[BEEF-vdW] SmNi2B2C (I4/mmm): magnetic moment = 0.93 μB per atom
[BLYP] rhombohedral Al54Ir17Ta (R3m): density of states within about 0.4 eV of the Fermi level = 0.197 states/eV per atom
[PET-OMat-S (machine-learned potential)] orthorhombic Al3GaAs3Sb (Amm2), Sn at the Al position (SnAl) (next to 2 As and 2 Sb), 1-in-12 replacement: substitution energy = 0.86 eV
[HSEsol] monoclinic V5Ti (C2/m), (110) facet, 10.9 Å thick film: theoretical band gap = 0.00 eV
[revTPSS] AgF2H (R-3m), (11-20) surface, 3.7 Å film (remark: doubtful: it includes the strain energy of another functional's geometry): surface energy = 0.13 J/m²
[OFR2] cubic UNaK2Cl6 (Fm-3m): magnetic moment = 0.30 μB per atom
[r2SCAN] rhombohedral Au3Ni3Te8 (R-3m), Ga at the Au position (GaAu) (4-fold site), 1-in-6 replacement: density of states within about 0.4 eV of the Fermi level = 0.601 states/eV per atom
[SCAN] monoclinic BiHf2Sb5 (Cm): density of states within about 0.4 eV of the Fermi level = 0.417 states/eV per atom
[LDA] rhombohedral SrI2 (R-3m), nanosheet, 3-layer slab: cleavage energy = 0.10 J/m²
[r2SCAN] orthorhombic Pd3Ta (Pmmn), (100) facet, 4.5 Å thick film: surface energy = 1.88 J/m²
[optB88-vdW] monazite-type VLaO4, Lu at the vanadium position (Lu_{V}), 1-in-4 replacement: net spin moment of the cell = 2 μB, largest spin moment on one atom = 0.937 μB
[PET-OMAD-S (machine-learned potential)] K2Na2HgAs2 (R-3m), (11-20) surface, 5.3 Å film: surface energy = 0.23 J/m²
[PET-OMat-S (machine-learned potential)] rhombohedral Ag2Pt3 (R-3m), neutral Pt vacancy defect (VPt) (next to 6 Ag and 6 Pt), 35-site supercell, μ_Pt at the Pt-rich limit: formation energy = 1.56 eV
[r2SCAN] Cu4As (I4/m), (100) surface, 8.7 Å film (remark: doubtful: it includes the strain energy of another functional's geometry): surface energy = 1.09 J/m²
[PBEsol] tetragonal CuTiHf (P4/mmm): theoretical band gap = 0.00 eV
[rigid-ion Morse (force field)] monoclinic Sc2SiGeO7 (P2_1): bulk modulus = 143 GPa